Calculations on Li on Ga's site next to interstitial Li in beta-Ga2O3 in C2/m (charge 0, spin 1/2, on the Ga site with 4 O at a mean 1.84 Å, about C1 symmetry, nucleus: Ga with 4 O at 1.82 to 1.86 Å, 3.31 Å from the atom with the most spin) with hybrid DFT (HSE06) (remark: a lower, rearranged state exists) yield a C_Q(⁶⁹Ga) of 16.2 MHz, a η_Q of 0.60, an integrated spin magnetization in the atom's Voronoi volume of -0.002 electrons, a local s-channel spin population (PAW-sphere projection) of -0.001 electrons, a PAW-sphere p spin population of the atom of -0.002 electrons and a d contribution to the site's PAW-sphere spin magnetisation of 0.001 electrons.

With r2SCAN on HSE06 geometries, we obtain for the gallium-vacancy pair (Ga_Zr–Vac_O) in m-zirconia (charge +2, spin 1/2, on the O site with 3 Zr at a mean 2.09 Å, about C1 symmetry, nucleus: Ga with 5 O at 1.92 to 2.03 Å, part of the defect, 1.97 Å from the atom with the most spin) (remark: the sign means little, as η is near 1) a C_Q(⁶⁹Ga) of -15.4 MHz.

Calculations on Li on Ga's site next to a vacancy of N in wurtzite GaN in P63mc (charge 0, spin 1/2, about Cs symmetry, nucleus: Ga with 4 N at 1.93 to 1.98 Å, 6.21 Å from the atom with the most spin) with DD-PBE0 on HSE06 geometries (remark: this charge is never the stable one) yield a C_Q(⁶⁹Ga) of 9.31 MHz and an integrated spin magnetization in the atom's Voronoi volume of 0.003 electrons.

With DD-PBE0 on HSE06 geometries, we obtain for the gallium-gallium pair (Ga_Mg–Ga_Mg) in magnesium oxide (charge +1, spin 1/2, about C2v symmetry, nucleus: Ga with 6 O at 2.07 to 2.27 Å, part of the defect and with the most spin) (remark: this charge is never the stable one) a C_Q(⁶⁹Ga) of -1.85 MHz and an integrated spin magnetization in the atom's Voronoi volume of 0.391 electrons.